Relaxed structures from a DFT study of C on O's site next to Sr on Zr's site in ZrO2 (P21/c)

They can include metastable forms and reference structures, such as a clean host or a free molecule. Learned potentials proposed many of the starting structures, and made any amorphous part.

A periodic cell (CO95SrZr47, charge +2), relaxed in r2SCAN:
144
Lattice="-4.2817 -10.4501 -5.2588 4.2817 -10.4501 5.2588 -11.1779 5.2251 5.2588" pbc="T T T"
Zr -3.373 -10.229 -3.724
O -4.974 -9.113 -2.712
O -4.483 -6.592 -2.515
O -4.482 -11.808 -2.425
O -7.755 -9.572 -1.879
O -2.6 -4.184 -1.873
O -2.64 -9.57 -1.815
O -2.637 -14.897 -1.74
Zr -6.1 -5.518 -1.562
Zr -6.045 -10.672 -1.503
Zr -8.99 -8.076 -1.105
Zr -3.811 -8.054 -1.076
Zr -3.799 -13.301 -1.042
O -7.231 -7.017 -0.851
O -7.231 -12.179 -0.839
O -2.085 -12.207 -0.825
O -12.399 -6.962 -0.817
O -2.114 -6.917 -0.78
O -5.388 -14.436 -0.086
O -0.214 -14.332 -0.133
O -10.56 -9.185 -0.104
O -5.379 -9.205 -0.104
O -0.275 -9.163 -0.124
O -10.532 -3.953 -0.101
O -5.431 -4.008 -0.139
O -0.286 -3.957 -0.087
O -0.151 -19.497 0.003
O -10.058 -6.505 0.107
O -4.918 -6.498 0.105
O -4.91 -11.739 0.151
O 0.167 -1.398 0.249
O -3.021 -3.393 0.655
O -8.197 -8.745 0.775
O -3.065 -8.699 0.843
O -13.308 -3.522 0.818
O -8.215 -3.475 0.817
O -3.065 -13.928 0.855
Zr -6.495 -12.853 1.11
Zr -1.344 -12.843 1.072
Zr -11.65 -7.605 1.084
Zr -6.489 -7.623 1.098
Zr -1.342 -7.606 1.098
Zr -11.643 -2.386 1.118
Zr -6.524 -2.375 1.126
Zr -1.285 -18.136 1.159
Zr -1.248 -2.501 1.287
Zr 0.868 -10.271 1.401
Zr 0.916 -15.433 1.497
Zr -9.387 -10.252 1.505
Zr -4.265 -10.236 1.537
Zr -9.398 -5.011 1.519
Zr -4.24 -4.995 1.502
Zr 0.958 -5.024 1.512
Zr -4.242 0.185 1.545
Zr -4.271 -15.459 1.557
O -2.542 -16.597 1.729
O -2.464 -0.875 1.689
O -7.667 -11.343 1.819
O -2.498 -11.312 1.801
O -12.833 -6.088 1.81
O -7.661 -6.108 1.785
O -2.508 -6.045 1.792
O -7.679 -0.851 1.805
O -0.728 -14.37 2.491
O -5.823 -14.318 2.535
O -10.955 -9.074 2.516
O -5.823 -9.085 2.517
O -10.975 -3.879 2.519
O -5.805 -3.863 2.486
O -5.83 1.345 2.54
O -0.682 -9.153 2.568
O -0.63 -3.909 2.592
O -10.501 -6.555 2.721
O -5.306 -6.538 2.717
O -5.346 -1.324 2.734
O -5.342 -17.021 2.76
O -5.341 -11.784 2.763
O -0.146 -11.807 2.759
O -10.467 -11.748 2.77
O -0.237 -6.584 2.764
O -10.53 -1.329 2.75
C 2.475 -7.952 3.093
O 1.72 -9.013 3.207
O -3.514 -14.843 3.449
O -8.626 -9.546 3.397
O -8.636 -4.348 3.396
O -3.467 -4.285 3.369
O -8.597 -14.778 3.458
O -3.524 -9.606 3.472
O -8.68 0.864 3.474
Zr -6.918 -10.66 3.738
Zr -1.823 -10.705 3.718
Zr -11.967 -10.511 3.671
Zr -12.082 -5.434 3.698
Zr -6.902 -5.421 3.709
Zr -1.826 -5.421 3.744
Zr -12.087 -0.201 3.735
Zr -6.914 -15.882 3.754
Zr -6.949 -0.227 3.762
Zr 0.252 -13.388 4.115
Zr -9.775 -8.027 4.129
O 2.238 -7.123 4.082
Zr -9.824 -2.839 4.126
Zr -9.852 2.403 4.149
Zr -9.798 -13.283 4.151
Zr -4.701 -13.286 4.162
Zr -4.705 -8.044 4.152
Zr -4.709 -2.81 4.168
Zr 0.107 -8.029 4.257
O -2.923 -12.252 4.421
O -2.927 -7 4.429
O -8.09 -6.93 4.431
O -8.105 -1.765 4.42
O -8.128 -12.131 4.489
O -6.266 -9.18 5.143
O -6.255 -3.957 5.119
O -1.222 -9.239 5.203
O -0.593 -11.745 5.347
O -10.96 -6.47 5.321
O -5.772 -6.486 5.328
O -5.772 -11.72 5.382
O -11.083 -11.648 5.359
O -0.667 -6.513 5.412
O -10.922 -1.273 5.389
O -5.763 -1.275 5.37
O 1.224 -8.755 5.907
O -9.045 -8.777 5.997
O -9.063 -3.595 5.959
O -3.901 -3.516 6.025
O -3.987 -8.68 6.106
O -9.135 1.8 6.119
Zr -7.346 -7.603 6.36
Zr -2.288 -7.627 6.444
Zr -7.387 -2.42 6.412
Zr -5.153 -10.228 6.796
Zr -5.118 -5.017 6.779
O -8.426 -0.667 6.924
O -8.721 -6.237 7.034
O -8.607 -11.354 7.121
O -3.359 -6.067 7.081
O -6.525 -3.85 7.737
O -6.739 -9.134 7.784
O -6.12 -6.66 7.917
Sr -7.855 -5.461 9.069

A periodic cell (CO95SrZr47), relaxed in r2SCAN:
144
Lattice="-4.2817 -10.4501 -5.2588 4.2817 -10.4501 5.2588 -11.1779 5.2251 5.2588" pbc="T T T"
Zr -3.397 -10.226 -3.679
O -4.969 -9.101 -2.72
O -4.478 -6.591 -2.522
O -4.481 -11.768 -2.415
O -2.626 -4.566 -1.856
O -2.639 -9.591 -1.823
O -2.577 -14.811 -1.748
O -7.831 -9.592 -1.749
Zr -6.075 -10.609 -1.479
Zr -6.007 -5.383 -1.519
Zr -8.97 -8.026 -1.087
Zr -3.813 -8.033 -1.091
Zr -3.797 -13.28 -1.029
O -2.043 -17.484 -0.856
O -7.176 -12.26 -0.917
O -2.026 -7.05 -0.855
O -12.387 -6.975 -0.856
O -2.08 -12.184 -0.803
O -7.23 -6.954 -0.821
C -0.938 -2.291 -0.643
O -0.499 -3.625 -0.274
O -0.218 -19.698 -0.094
O -5.407 -14.414 -0.083
O -0.216 -14.403 -0.136
O -10.568 -9.181 -0.117
O -5.4 -9.161 -0.101
O -0.23 -9.16 -0.116
O -10.55 -3.974 -0.125
O -5.484 -4.019 -0.014
O -4.937 -11.699 0.14
O -10.097 -6.496 0.118
O -4.878 -6.509 0.108
O -8.252 -8.663 0.845
O -3.064 -8.686 0.84
O -13.369 -3.516 0.827
O -8.26 -3.459 0.843
O -3.096 -13.91 0.853
Zr -1.355 -18.069 1.116
Zr -6.48 -12.845 1.109
Zr -1.335 -12.836 1.121
Zr -11.671 -7.641 1.084
Zr -6.498 -7.598 1.093
Zr -1.34 -7.578 1.102
Zr -11.614 -2.431 1.082
Zr -6.463 -2.415 1.085
O -3.157 -3.393 1.166
Zr -4.25 -15.468 1.543
Zr 0.892 -15.463 1.534
Zr -9.406 -10.225 1.513
Zr -4.268 -10.221 1.537
Zr 0.856 -10.244 1.521
Zr -9.408 -5.007 1.521
Zr -1.473 -2.429 1.468
Zr -4.303 0.26 1.532
Zr -4.299 -5.01 1.555
Zr 0.981 -5.043 1.633
O -2.518 -16.541 1.785
O -7.65 -11.269 1.753
O -2.614 -11.344 1.814
O -12.886 -6.148 1.805
O -7.682 -6.077 1.822
O -2.502 -6.056 1.804
O -7.667 -0.879 1.816
O -2.503 -0.73 1.764
O -0.739 -14.382 2.425
O -5.835 -14.323 2.523
O -11.004 -9.119 2.495
O -5.856 -9.09 2.516
O -0.656 -9.053 2.514
O -10.996 -3.915 2.51
O -5.853 1.359 2.521
O -0.317 -11.651 2.595
O -5.855 -3.871 2.575
O -0.608 -3.933 2.609
O -5.349 -17.017 2.744
O -10.476 -11.825 2.737
O -5.371 -11.795 2.749
O -10.531 -6.59 2.718
O -5.366 -6.569 2.729
O -10.47 -1.399 2.717
O -0.171 -6.571 2.759
O -5.338 -1.343 2.756
O -8.666 -14.828 3.44
O -8.657 0.845 3.43
O -3.519 -14.829 3.464
O -8.687 -9.607 3.456
O -3.541 -9.587 3.464
O -8.684 -4.359 3.483
O 1.601 -9.774 3.571
O -3.576 -4.468 3.585
Zr -12.105 -0.257 3.631
Zr -6.915 -15.879 3.715
Zr -6.934 -10.67 3.718
Zr -1.806 -10.656 3.723
Zr -12.068 -5.447 3.723
Zr -6.927 -5.435 3.738
Zr -6.914 -0.233 3.724
Zr -12.023 -10.687 3.764
Zr -1.789 -5.465 3.767
Zr -9.795 2.394 4.041
Zr -9.844 -8.056 4.148
Zr -4.708 -8.052 4.147
Zr -9.823 -13.3 4.173
Zr -4.679 -13.281 4.151
Sr 0.641 -13.102 4.152
Zr 0.469 -8.066 4.161
Zr -9.832 -2.831 4.164
Zr -4.678 -2.833 4.151
O -8.092 -12.236 4.4
O -2.963 -12.212 4.424
O -8.11 -6.973 4.443
O -2.942 -7.022 4.415
O -8.113 -1.741 4.466
O -6.274 -9.188 5.125
O -1.131 -9.122 5.13
O -6.282 -3.954 5.172
O -10.917 -6.479 5.332
O -5.783 -6.487 5.335
O -10.93 -11.743 5.374
O -5.786 -11.724 5.352
O -0.755 -11.577 5.423
O -0.623 -6.49 5.364
O -5.779 -1.263 5.364
O -10.963 -1.083 5.37
O -11.083 3.832 5.372
O -9.194 1.73 6.009
O -9.091 -8.698 6.092
O -3.964 -8.687 6.091
O 1.171 -8.654 6.112
O -9.114 -3.438 6.148
O -3.968 -3.397 6.111
Zr -7.352 -7.637 6.345
Zr -2.208 -7.627 6.345
Zr -7.341 -2.404 6.358
Zr -5.085 -5.005 6.744
Zr -5.101 -10.266 6.753
O -8.506 -11.359 6.992
O -3.342 -6.041 7.007
O -8.571 -6.137 7.103
O -8.507 -0.861 7.098
O -6.669 -9.136 7.727
O -6.718 -3.906 7.788
O -6.098 -6.525 7.911
Zr -7.723 -5.408 8.895

A periodic cell (CO95SrZr47, charge -1, net moment 1 μB), relaxed in r2SCAN:
144
Lattice="-4.2817 -10.4501 -5.2588 4.2817 -10.4501 5.2588 -11.1779 5.2251 5.2588" pbc="T T T"
Zr -3.372 -10.235 -3.707
O -4.941 -9.074 -2.73
O -4.492 -6.571 -2.521
O -4.383 -11.712 -2.422
O -2.525 -14.759 -1.828
O -7.835 -9.56 -1.761
O -2.59 -9.549 -1.804
O -2.671 -4.466 -1.797
Zr -6.061 -10.653 -1.566
Zr -6.105 -5.474 -1.534
Zr -3.818 -13.28 -1.122
Zr -9.004 -8.057 -1.1
Zr -3.818 -8.058 -1.103
O -2.074 -17.392 -0.808
O -7.229 -12.193 -0.849
O -2.064 -12.189 -0.814
O -12.35 -6.997 -0.847
O -7.271 -6.965 -0.802
O -2.064 -6.998 -0.812
O -0.22 -19.537 -0.069
O -5.415 -14.393 -0.099
O -0.212 -14.391 -0.107
O -10.554 -9.193 -0.105
O -5.401 -9.179 -0.121
O -0.228 -9.202 -0.085
O -10.562 -3.959 -0.116
O -5.62 -4.025 -0.132
O -4.924 -11.723 0.132
O -10.068 -6.486 0.129
O -4.916 -6.519 0.103
O -3.337 -3.503 0.672
O -3.078 -13.938 0.802
O -8.233 -8.702 0.827
O -3.078 -8.711 0.827
O -13.337 -3.484 0.814
O -8.257 -3.476 0.824
Sr -1.34 -2.46 1.042
Zr -1.342 -18.047 1.114
Zr -6.482 -12.832 1.092
Zr -1.365 -12.836 1.089
Zr -11.642 -7.62 1.112
Zr -6.497 -7.632 1.097
Zr -1.345 -7.618 1.113
Zr -11.616 -2.406 1.113
Zr -6.485 -2.421 1.089
Zr 0.923 -15.478 1.531
Zr -4.28 -15.444 1.518
Zr -9.401 -10.221 1.524
Zr -4.27 -10.236 1.51
Zr -9.404 -5.008 1.535
Zr -4.284 -5.015 1.494
Zr 0.937 -5.027 1.531
Zr -4.257 0.226 1.536
Zr 0.845 -10.221 1.579
O -2.543 -16.525 1.8
O -7.676 -11.312 1.812
O -2.564 -11.327 1.803
O -12.795 -6.083 1.815
O -2.504 -6.069 1.783
O -7.671 -0.891 1.817
O -2.531 -0.648 1.802
O -7.701 -6.137 1.853
O -0.704 -14.351 2.491
O -5.859 -14.318 2.514
O -10.959 -9.105 2.518
O -5.839 -9.11 2.508
O -0.673 -9.138 2.514
O -10.97 -3.89 2.533
O -5.839 -3.89 2.517
O -5.867 1.356 2.52
O -0.555 -4.016 2.629
O -5.355 -17.015 2.739
O -10.469 -11.791 2.743
O -5.358 -11.791 2.749
O -0.297 -11.794 2.725
O -5.373 -6.587 2.738
O -0.188 -6.624 2.746
O -5.348 -1.349 2.733
O -10.488 -6.573 2.772
O -10.479 -1.37 2.754
O -8.667 -14.815 3.439
O -3.551 -14.808 3.433
O -3.525 -9.587 3.446
O -8.622 -9.527 3.442
O -8.631 -4.334 3.426
O -3.487 -4.342 3.41
O -8.633 0.87 3.435
C 2.247 -12.232 3.547
O 1.696 -9.554 3.458
Zr -6.929 -15.898 3.732
Zr -12.052 -10.662 3.737
Zr -6.913 -10.656 3.723
Zr -1.806 -10.677 3.744
Zr -12.07 -5.448 3.744
Zr -6.922 -5.443 3.734
Zr -1.744 -5.431 3.717
Zr -12.064 -0.264 3.73
Zr -6.921 -0.224 3.728
Zr 0.347 -13.36 4.065
Zr -4.67 -8.047 4.139
Zr -4.667 -2.832 4.128
Zr -9.839 2.401 4.138
Zr -4.706 -13.287 4.153
Zr -9.792 -13.248 4.171
Zr -9.838 -8.051 4.187
Zr 0.491 -8.061 4.171
Zr -9.837 -2.861 4.177
O -8.088 -12.179 4.437
O -2.99 -12.19 4.442
O -2.953 -6.977 4.417
O -8.12 -1.745 4.464
O -8.18 -6.84 4.613
O -6.27 -9.159 5.139
O -1.119 -9.175 5.13
O -6.24 -3.964 5.124
O -11.26 1.121 5.06
O -0.654 -11.728 5.346
O -5.77 -6.502 5.342
O -10.756 4.086 5.252
O -10.913 -11.7 5.374
O -5.782 -11.703 5.374
O -10.926 -6.492 5.409
O -0.64 -6.475 5.364
O -10.913 -1.352 5.405
O -5.778 -1.271 5.366
O -9.042 -8.767 6.068
O -3.94 -8.707 6.07
O 1.173 -8.627 6.106
O -9.01 -3.637 6.067
O -3.931 -3.468 6.055
O -9.077 1.756 6.078
Zr -2.197 -7.622 6.347
Zr -7.336 -2.394 6.345
Zr -7.303 -7.685 6.359
Zr -5.084 -5.008 6.742
Zr -5.093 -10.244 6.788
O -3.369 -6.081 7.04
O -8.523 -11.346 7.055
O -8.531 -0.919 7.084
O -8.787 -6.45 7.483
O -6.673 -9.135 7.747
O -6.663 -3.867 7.732
O -6.184 -6.559 7.898
Zr -7.591 -5.315 9.028
